Computed values

According to r2SCAN+rVV10, O₂/chlorinated m-HfO₂(1̄11) with 2.3 terminal + 6.9 bridging Cl nm⁻² (molecular adsorption, coverage 0.76 nm⁻²) has a shortest nonbonded distance from adsorbate O to surface Cl of 3.26 Å and a largest change in O-O bond length on adsorption of 0.000 Å.